Calculated properties

1. InAl4P3As2 in Imm2: GGA-PBEsol unit-cell edge length a 3.979 angstrom, b 3.989 angstrom, cell parameter along the c axis 28.14 angstrom, ρ_calc 3.461 g/cm^3, mean nearest-neighbour distance 2.414 angstrom, shortest interatomic distance 2.381 angstrom
2. CdHgSTe in P3m1: DFT-LDA unit-cell edge length a 4.311 angstrom, cell parameter along the c axis 7.071 angstrom, ρ_calc 6.897 g/cm^3, mean nearest-neighbour distance 2.568 angstrom, shortest interatomic distance 2.481 angstrom